Calculated properties

Task: estimate the r2SCAN meta-GGA result for ZrNi4P2 (P42/mnm).
Answer: net spin moment 0.00 μB/atom

Q: What does r2SCAN meta-GGA give for orthorhombic AlPtY (Pnma, orthorhombic)?
A: The modulus of rigidity is 37 GPa and the Young's modulus (Y) is 100 GPa.

Q: What does GGA-PBEsol give for the (111) surface of Pt4CuAl (Cmmm)?
A: The E$_{vac}$ − E$_F$ is 5.01 eV.

Task: estimate the r2SCAN meta-GGA result for Er5OsGe3 (P63/mcm).
Answer: formation energy per atom -0.69 eV/atom